DFT results

Task: estimate the r2SCAN+SOC result for In$_5$Lu$_3$ (Cmmm, orthorhombic).
Answer: cell volume per atom 24.2 A^3/atom

Q: What does SevenNet-l3i5 (machine-learned potential) give for MgMn2Pt9 (P4/mmm)?
A: The cell volume per atom is 15.4 A^3/atom.